Simulation summary

Crystal & System & Method & Remark & Nuclear quadrupole interaction constant C_Q(¹¹⁵In) [MHz] \\
\hline
InGaZnO4 in a low-density amorphous state at 5.24 g/cm³ & In atom (bonded to 6 O; to 5 O without the defect; 2.57 Å from the defect) at an O vacancy holding two H (charge +2; as one H on metal and a hydroxyl; the missing O was bonded to 2 Ga and 1 Zn; nearest metals Ga at 1.9 Å, Ga at 1.9 Å, Zn at 2.6 Å, In at 3.6 Å and Ga at 3.8 Å) & LAK on r²SCAN geometries & such values missed their lab check, which had only other elements; a learned potential made the glass; the sign means little, as η is near 1 & 298 \\